{"compound": "O solute at the Σ13 (510)/[001] symmetrical tilt grain boundary of bcc W", "system": "most energetically favourable site, 1 impurity atom per 0.77 nm²", "method": "r2SCAN", "shortest O-W distance from the solute [Å]": 1.99, "q_Bader of the O solute [e]": -1.27, "V_Vor(O solute) [Å³]": 13.2}